{"formula": "β-gallium(III) oxide", "case": "nearest-neighbor Li_Ga–C_O pair, charge +2, on the O site with 3 Ga at 1.84 to 1.94 Å, the O site with 4 Ga at 1.87 to 2.07 Å and the Ga site with 6 O at 1.94 to 2.08 Å, atom: Li with 4 O at 1.81 to 2.25 Å and 1 C at 2.39 Å, part of the defect", "xc": "r2SCAN ΔSCF", "remark": "such values missed their lab check, which had only other elements", "core-level Li 1s binding-energy shift (relative to Li on Ga's site at charge -2) [eV]": 2.08, "initial-state part of the Li 1s shift (relative to Li on Ga's site at charge -2) [eV]": 2.22, "final-state (screening) part of the Li 1s shift (relative to Li on Ga's site at charge -2) [eV]": -0.14}
{"formula": "wurtzite gallium nitride", "sg": "P63mc", "case": "nearest-neighbor Si_Ga–Li_Ga pair, charge -1, atom: Li with 4 N at 2.01 to 2.13 Å, part of the defect", "xc": "HSE06 ΔSCF on r2SCAN geometries", "remark": "such values missed their lab check, which had only other elements", "core-level Li 1s binding-energy shift (relative to Li on Ga's site at charge -2) [eV]": 0.64}
{"formula": "wurtzite beryllium oxide", "sg": "P63mc", "case": "nearest-neighbor Li_Be–B_Be pair, charge 0, atom: Li with 4 O at 1.80 to 1.86 Å, part of the defect", "xc": "HSE06 ΔSCF on r2SCAN geometries", "remark": "such values missed their lab check, which had only other elements", "core-level Li 1s binding-energy shift (relative to Li on Be's site at charge -1) [eV]": 0.80}
{"formula": "diamond-cubic Ge", "sg": "Fd-3m", "case": "Si on Ge's site next to interstitial Li, at the measured lattice, charge +1, atom: Li with 9 Ge at 2.53 to 2.85 Å and 1 Si at 2.86 Å, part of the defect", "xc": "r2SCAN ΔSCF", "remark": "such values missed their lab check, which had only other elements; one k-point can split like atoms by about 0.3 eV", "core-level Li 1s binding-energy shift (relative to interstitial Li at charge +1) [eV]": -0.02, "initial-state part of the Li 1s shift (relative to interstitial Li at charge +1) [eV]": -0.01, "final-state (screening) part of the Li 1s shift (relative to interstitial Li at charge +1) [eV]": -0.01}